formula	space group	case	method	remark	result
(1̄11) facet of monoclinic HfO₂ hydroxylated to 2.3 terminal and 2.3 bridging OH sites per nm²	-	band of the symmetric C-H stretch of CH2 bonded to two C (one mode per cell) at the reacting site after the step O-H* + Ru(EtCp)(dmpd) → O-Ru(EtCp)* + Hdmpd (dmpd = 2,4-dimethylpentadienyl), cell covering 1.3 square nanometres	rev-vdW-DF2	such values missed their lab check in r2SCAN+rVV10; the product may have lower forms	harmonic frequency 2909 cm^-1
Si(110), H-capped at every top Si atom, with I in place of 0.8 H per nm²	-	reaction H(surface) + 1/2 I2(g) → I(surface) + 1/2 H2(g), simulation cell with a 1.25 nm² cross-section parallel to the surface	HSE06//r2SCAN+rVV10	r2SCAN+rVV10 missed its lab check on metals	cumulative average reaction energy up to this coverage, starting from zero -0.71 eV
amorphous indium gallium zinc oxide with an atomic ratio of In:Ga:Zn = 10:1:1	-	O atom (bonded to 3 In; 3.32 Å from the defect) at an O vacancy holding one H (charge +1; as H on metal; the missing O was bonded to 3 In and 1 Zn; nearest metals In at 2.2 Å, In at 2.3 Å, Zn at 2.7 Å, In at 2.7 Å and Zn at 3.6 Å)	HSE06 on r2SCAN geometries	such values missed their lab check; a learned potential made the glass	¹⁷O NMR quadrupolar coupling parameter C_Q 3.23 MHz
W	Im3̄m	random distribution of Cr on the W sublattice, c = 25.0/100 per lattice site	LDA on PBEsol geometries	-	Fermi-level DOS per atom 0.57 states/(eV atom)
a-HfO₂/a-InGaZnO₄ stack	-	O vacancy with added 2 H (charge +2; 5.1 Å into the amorphous InGaZnO4 from the interface; nearest its centre are H at 1.3 Å, H at 1.4 Å and O at 1.8 Å) in a stack	PBEsol on HSE06 geometries	atoms' shifts narrowly missed their lab check; one small model of the interface; includes a wider rearrangement of the stack; the passivant doesn't stay bonded at the defect	initial-state contribution to the defect-induced Zn 2p binding-energy shift of an atom 2.6 Å from the defect's center 0.58 eV; initial-state contribution to the defect-induced Ga 2p binding-energy shift of an atom 2.9 Å from the defect's center 0.55 eV; initial-state contribution to the defect-induced O 1s binding-energy shift of an atom 3.2 Å from the defect's center 0.37 eV; initial-state contribution to the defect-induced In 3d binding-energy shift of an atom 3.3 Å from the defect's center 0.71 eV; initial-state contribution to the defect-induced O 1s binding-energy shift of an atom 3.3 Å from the defect's center 0.25 eV; initial-state contribution to the defect-induced Zn 2p binding-energy shift of an atom 3.5 Å from the defect's center 0.36 eV
α-cristobalite SiO₂(101) surface with 4.9 single silanol groups per nm²	-	loss peak (mostly the Si-O stretch of O bonded to Ge and Si; the higher in wavenumber of 2 such) in the infrared difference spectrum (after less before, reacting groups only, field normal to the surface, 20 cm-1 line width) of the step Ge-O-H* + HfCl4 → Ge-O-HfCl3* + HCl (earlier: GeCl4 binds at O-H and loses Cl as HCl, then H2O replaces the grafted group's Cl with OH, releasing HCl (three times)), cell covering 1.6 square nanometres	r2SCAN+rVV10	such values missed their lab check in r2SCAN+rVV10; the product may have lower forms	harmonic frequency 1139 cm^-1
glassy ZrSiO₄	-	reaction Si-O + NH3 → Si-NH2 + H-O of one molecule with one Si-O bond, attack on Si with 4 O ligands, at one bond of length 1.64 Å selected for a low TS, leaving O attached to 1 Si and 2 Zr at 100° and 137° relative to the bond	rev-vdW-DF2 on r2SCAN+rVV10 geometries	not checked against measurements; a learned potential made the glass; other bonds change too; the search is unsure in glasses with a metal	encounter complex energy relative to the infinitely separated molecule and glass -0.85 eV
O vacancy whose neighbors include 2 N in place of 2 O, near the interface of a-HfO₂ on a-InGaZn₄O₇	-	d_int = 0.6 Å (in a-InGaZn₄O₇, from interface #1)	HISS	one site in one model; a metastable level in HSE06; a nearby site is lower; a lower state of another sort isn't counted; includes a wider rearrangement of the stack; an unsure charge correction; the same calculation in HSE06 missed its lab check	E_t − E_v (+5/+4), a-InGaZn₄O₇ 1.87 eV